DFT results

formula, symmetry, case, method, remark, result, lab value
Ag₃CoF₆, No. 14, -, r²SCAN+U shifted to the HSE06 gap, -, refractive index n for 589 nm light polarised at 24° to the c axis 1.94; refractive index for 589 nm light polarised at an angle of 56° to the a-axis 2.01; index of refraction along b at a wavelength of 589 nm 2.07, -
AgC3O4N, Pbca, -, r²SCAN, -, linear pressure coefficient of E_g -84.7 meV/GPa; calculated V(dE_g/dV) 2.53 eV; calculated derivative of the smallest direct gap with respect to ln V 2.53 eV; bulk modulus of elasticity 29.9 GPa, -
CoPdSb₄, No. 10, -, r²SCAN, -, absorptive part of the interband relative permittivity at 3 eV 21; absorptive part of the interband relative permittivity at 5 eV 6.7, -
RbSrBrCl₂, No. 127, -, r²SCAN+rVV10, -, magnitude of e²qQ/h at the Sr site 22.4 MHz; position of the highest-frequency peak in the strontium NQR spectrum 3.73 MHz; V_zz at the Br nucleus 2.66 ×10²¹ V/m²; Br quadrupolar asymmetry parameter η_Q 0.00; magnitude of e²qQ/h at the Br site 19.8 MHz; position of the highest-frequency peak in the bromine NQR spectrum 9.91 MHz, -
Y3Mg3RhPtCu, P-6, -, r²SCAN, -, resistivity–mean free path product along the worst axis 31.6 ×10⁻¹⁶ Ω m², -
CuC₂N₃, No. 63, -, r²SCAN+rVV10, -, electron DOS mass m_de 0.75 m_0; conduction-band effective DOS at 300 K 1.6e+19 cm⁻³; energy offset of the second conduction band from the first 1.40 eV; m_h 1.3 m_0; hole density-of-states effective mass 5.8 m_0; effective DOS N_v (T = 300 K) 3.5e+20 cm⁻³, -
Tl2AgVCl6, C2/m, -, HSE06, -, largest absolute integrated magnetization in any V atomic sphere 1.75 μ_B, -
Co₄In, No. 87, -, r²SCAN, -, nearest-neighbour Co–Co distance 2.44 Å; first-neighbor distance r(Co–In) 2.65 Å, -
YZn₂Ge, No. 123, -, r²SCAN, -, V_zz at the Ge nucleus 16.1 ×10²¹ V/m²; Ge quadrupolar asymmetry parameter η_Q 0.00; magnitude of e²qQ/h at the Ge site 76.2 MHz; position of the highest-frequency peak in the germanium NQR spectrum 12.7 MHz, -
Ac₃Cu₂CoO₉, No. 164, -, HSE06, -, calculated minimum direct energy gap 0.53 eV, -
C₂₂H₃₀O₄S₂Si₂, No. 2, -, r²SCAN+rVV10 shifted to the HSE06 gap, -, long-wavelength refractive index 1.81; ion-clamped dielectric constant 3.28; n(589 nm) 1.93; optical birefringence (λ → ∞) 0.536; birefringence at a wavelength of 589 nm 0.762; direct absorption onset at α = 1 μm⁻¹ 3.25 eV, -
CsFeO₄, No. 62, -, r²SCAN+U, -, average Bader charge of Cs 0.94 e; average Bader charge of Fe 1.89 e; average Bader charge of O -0.71 e, -
BaAgSn₂S₄, No. 63, -, r²SCAN+rVV10, -, resistivity–mean free path product along the worst axis 62.4 ×10⁻¹⁶ Ω m², -
Mg2IBr3, P-3m1, -, r²SCAN+rVV10, -, electron DOS mass m_de 0.30 m_0; conduction-band effective DOS at 300 K 4e+18 cm⁻³; energy offset of the second conduction band from the first 0.39 eV; m_h 2.2 m_0; hole density-of-states effective mass 7.5 m_0; effective DOS N_v (T = 300 K) 5.1e+20 cm⁻³, -
TlFeMo₂O₈, No. 62, -, r²SCAN+U, -, size of the spin moment per iron atom with spin-orbit interaction included 4.03 μ_B, -
C₈H₁₈N₃OP, No. 2, -, r²SCAN+rVV10, -, modulus of elasticity in shear 5.9 GPa; Young's modulus 15.2 GPa; Poisson ratio (ν) 0.28; mass density 1.28 g/cc; bulk modulus of elasticity 11.2 GPa; elastic anisotropy (universal index) 2.3, -
FeNiSi, No. 62, -, HSE06, -, calculated bandgap 0.00 eV, -
C₂₂H₂₀N₂O₁₈U₂, No. 2, -, r²SCAN+rVV10, -, V_zz at the N nucleus 1.58 ×10²¹ V/m²; N quadrupolar asymmetry parameter η_Q 0.45; magnitude of e²qQ/h at the N site 0.780 MHz; position of the highest-frequency peak in the nitrogen NQR spectrum 0.673 MHz; V_zz at the U nucleus 98.8 ×10²¹ V/m²; U quadrupolar asymmetry parameter η_Q 0.31, -
Y₂PtAgGa₄, No. 38, -, r²SCAN, -, Y 4d orbital occupancy per atom 2.1; band center ε_4d − E_F of occupied Y states -2.66 eV; Pt 5d orbital occupancy per atom 8.9; band center ε_5d − E_F of occupied Pt states -3.70 eV; Ag 4d orbital occupancy per atom 9.6; band center ε_4d − E_F of occupied Ag states -5.78 eV, -
ZrTiCo₂Ir₂Zn₂, No. 115, -, r²SCAN, -, formation energy from the elements -0.51 eV atom⁻¹, -
NaCr₂RhO₈, No. 12, -, r²SCAN, -, energy above the ground-state hull 0.0 meV atom⁻¹; cohesive energy 4.73 eV atom⁻¹; mass density 3.75 g/cc, -
Ir₂Cu₂Zn₃, No. 2, -, r²SCAN, -, volume 13.2 Å³ per atom, -
Ti₂Mn₂CoRhGe₂, No. 115, -, r²SCAN, -, energy above the ground-state hull 170 meV atom⁻¹; cohesive energy 4.64 eV atom⁻¹; mass density 8.47 g/cc, -
TaAu, P4/nmm, -, r²SCAN, -, color coordinate L* 81; a* (CIELAB colour) -5; CIELAB b* 0.00; CIELAB chroma C* 5, -
Ba2Mg3InGe4, P-4m2, -, r²SCAN, -, Ge 4s orbital occupancy per atom 1.7; band center ε_4s − E_F of occupied Ge states -8.34 eV; Ge 4p orbital occupancy per atom 3.8; band center ε_4p − E_F of occupied Ge states -2.27 eV, -
Zr2ZnIn, P4/mmm, -, r²SCAN, -, DOS at the Fermi level 0.88 per eV per atom, -
Cu₂ZnGeSe₂S₂, No. 31, -, r²SCAN, -, bulk modulus divided by modulus of rigidity 2.20; longitudinal sound velocity v_L 4.85 km s⁻¹; transverse acoustic velocity 2.58 km s⁻¹; v_m 2.88 km s⁻¹; θ_D 316 K; minimum lattice contribution to the thermal conductivity 0.75 W/m-K, -
Rb4Hg3F10, I4/mmm, -, HSE06, -, calculated minimum direct energy gap 4.48 eV; calculated band-gap energy (incl. SOC) 2.58 eV; calculated lowest direct energy gap with spin–orbit effects 4.34 eV, -
PmDyO₂Se, No. 11, -, r²SCAN shifted to the HSE06 gap, 4f levels left out, direct absorption onset at α = 1 μm⁻¹ 3.85 eV; calculated absorption edge offset above E_g 0.30 eV; direct absorption onset at α = 10 μm⁻¹ 4.45 eV; 589 nm absorption coefficient due to k-conserving transitions 0.00 per μm; photovoltaic efficiency limit of a 0.5 μm film from direct optical transitions 0.2 %, -
Ni(O₂)F, No. 20, -, r²SCAN+U, -, absorptive part of the interband relative permittivity at 3 eV 2.4; absorptive part of the interband relative permittivity at 5 eV 1.3, -
ZrTiIr₂Sb₂, No. 6, 121Sb Mössbauer parameters, r²SCAN, -, site-averaged isomer shift δ_IS (rel. to InSb) 2.74 mm/s, -
tetragonal NaBH₄, No. 137, -, r²SCAN shifted to the HSE06 gap, -, long-wavelength refractive index 1.57; ion-clamped dielectric constant 2.45; n(589 nm) 1.58; optical birefringence (λ → ∞) 0.010; birefringence at a wavelength of 589 nm 0.011; Abbe number (ν_d) 48, NaBH4 (Fm-3m): refractive index = 1.547 (at 589 nm)